First-principles data

r2SCAN meta-GGA run on cubic zinc-blende Al₀.₆₇Sc₀.₃₃N with Si substituted on 12.5% of the cation sites and 4.17% of the cation sites left vacant for charge compensation, stress-free, one quasi-random Al24Sc16Si6N48 cell (remark: not checked against measurements) finished: lattice parameter a = 4.519 angstrom
DFT (PBEsol) run on Ce-doped polar orthorhombic ZrO₂ (Pca2₁) with Ce on 18.8% of cation sites, stress-free, one quasi-random Zr26Ce6O64 cell finished: lattice parameter a = 5.298 angstrom, cell length b = 5.135 angstrom, cell parameter c = 5.155 angstrom
DFT-LDA run on Al-doped wurtzite Ga₀.₇₅Sc₀.₂₅N with Al on 25% of cation sites, stress-free, one quasi-random Ga24Sc12Al12N48 cell finished: lattice parameter a = 3.226 angstrom, cell parameter c = 5.084 angstrom
DFT (PBEsol) run on Be/Hf co-doped zinc-blende AlN (16.7% Be and 16.7% Hf, as fractions of cation sites), stress-free, one quasi-random Al32Be8Hf8N48 cell (remark: not checked against measurements) finished: lattice parameter a = 4.409 angstrom
DFT-LDA run on GaN in the flat-layer P6_3/mmc-type hexagonal structure (planarity imposed), 16.7% of cation sites occupied by Lu, clamped to the wurtzite phase's (0001) plane at +3% biaxial strain, one quasi-random Ga40Lu8N48 cell (remark: not checked against measurements) finished: lattice parameter a = 3.335 angstrom, cell parameter c = 4.723 angstrom
r²SCAN+rVV10 run on TiO₂ in the rutile structure with Al on 2 of the Ti sites and 1 O site left vacant in 8 formula units, one quasi-random cell, stress-free, space group Cm, the ideal rutile cell's axes a ≤ b (remark: not checked against measurements) finished: lattice parameter a = 4.555 angstrom, unit-cell dimension b = 4.555 angstrom, unit-cell edge length c = 2.941 angstrom, volume per formula unit = 30.49 Å³, largest deviation of α, β or γ from 90° = 2.1 °
DFT (PBEsol) run on polar orthorhombic (Pca21) HfO₂ with Bi on 6.25% of the cation sites and compensating vacancies on 1.56% of the O sites, stress-free, one quasi-random Hf30Bi2O63 cell (remark: not checked against measurements) finished: lattice parameter a = 5.262 angstrom, cell length b = 5.035 angstrom, cell parameter c = 5.076 angstrom
r2SCAN meta-GGA run on zincblende AlP (#216) finished: lattice parameter a = 5.473 angstrom [measured: a = 5.45 Å (300 K)]
r2SCAN meta-GGA run on polar orthorhombic (Pca21) Hf₀.₅Zr₀.₅O₂ with Al on 6.25% of the cation sites and compensating vacancies on 1.56% of the O sites, (111) film at 0% biaxial strain, one quasi-random Hf15Zr15Al2O63 cell (remark: not checked against measurements) finished: lattice parameter a = 5.266 angstrom, cell length b = 5.032 angstrom, cell parameter c = 5.058 angstrom
DFT (PBEsol) run on a (001) superlattice of rutile TiO2 and ZrO2, 2 and 1 cation planes in turn, stress-free, space group C2/c, the ideal rutile cell's axes a ≤ b (remark: not checked against measurements; the rutile cell can't hold a distortion that may lower it) finished: lattice parameter a = 4.682 angstrom, unit-cell dimension b = 4.682 angstrom, unit-cell edge length c = 3.044 angstrom, volume per formula unit = 33.36 Å³, largest deviation of α, β or γ from 90° = 0.1 °
DFT (PBEsol) run on Mg-Zr co-doped wurtzite AlN with 16.7% Mg and 16.7% Zr on the cation sites, (0001) film at -3% biaxial strain, one quasi-random Al32Mg8Zr8N48 cell (remark: not checked against measurements) finished: lattice parameter a = 3.153 angstrom, cell parameter c = 5.187 angstrom
r²SCAN+rVV10 run on vacancy-compensated, anion-doped Pca2₁ ZrO₂ with N on 3.12% of anion sites and 1.56% of O sites empty, (111) film at -2% biaxial strain, Zr32O61N2 cell (remark: not checked against measurements) finished: lattice parameter a = 5.221 angstrom, cell length b = 5.041 angstrom, cell parameter c = 5.070 angstrom
DFT-LDA run on AlN in the flat-layer P6_3/mmc-type hexagonal structure (planarity imposed), 8.33% of cation sites occupied by La, stress-free, one quasi-random Al44La4N48 cell (remark: not checked against measurements) finished: lattice parameter a = 3.355 angstrom, cell parameter c = 4.272 angstrom
DFT (PBEsol) run on L12 Pt₃Ag (#221) finished: lattice parameter a = 3.940 angstrom [measured: a = 3.89 Å (L1_2)]
r²SCAN+rVV10 run on Te-doped polar orthorhombic Hf₀.₅Zr₀.₅O₂ (Pca2₁) with Te on 6.25% of cation sites, stress-free, one quasi-random Hf15Zr15Te2O64 cell (remark: not checked against measurements) finished: lattice parameter a = 5.276 angstrom, cell length b = 5.055 angstrom, cell parameter c = 5.074 angstrom
RPBE run on hexagonal AlN (#186), wurtzite structure, under a constant hydrostatic pressure of 4 GPa finished: lattice parameter a = 3.126 angstrom, cell parameter along the c axis = 5.006 angstrom